Formula & Symmetry & System & Theory & Remark & Engineering shear strain γ$_m$ corresponding to the stress maximum [%] \\
\hline
Ru1 Si1 & Pm$\bar{3}$m & (110)[1$\bar{1}$0] shear loading, all other σ$_{ij}$ = 0 & DFT (r2SCAN) & not checked against measurements; in r2SCAN an instability sets in before the peak & 15.9 \\
Al1 Rh1 & Pm$\bar{3}$m & (110)[001] shear loading, all other σ$_{ij}$ = 0 & DFT (PBEsol) & not checked against measurements; in r2SCAN an instability sets in before the peak & 28 \\
PtCoO2 & R-3m & delafossite structure, in shear on (0001) along [0-110], other stresses relaxed & RPBE & not checked against measurements & 35 \\